[r²SCAN+rVV10] methylated amorphous SiO2 (a model of SiOCH), with 2.8 Si-CH3 and 1.4 OH per nm², bis(2,4-dimethylpentadienyl)ruthenium adsorbed, 1.45 nm² cell (remark: one patch of a glass that a learned potential made; the slab may have a lower form): d_min(Ru_molecule–H_surface) = 2.69 Å, Q_Bader(adsorbate) = 0.05 e
[r²SCAN+rVV10] amorphous Ta2O5 with 4.7 OH per nm², bis(ethylcyclopentadienyl)ruthenium adsorbed on a full inhibitor layer of acetic acid (bound by AcOH + OH* → C2H3O2* + H2O; 3.9 per nm²), less one molecule per cell,, 1.27 nm² cell (remark: one patch of a glass that a learned potential made; the slab has a lower form): d_min(Ru_molecule–H_surface) = 2.70 Å, height of the precursor's Ru relative to the undisturbed layer's topmost non-H atom = -1.7 Å, Q_Bader(adsorbate) = 0.06 e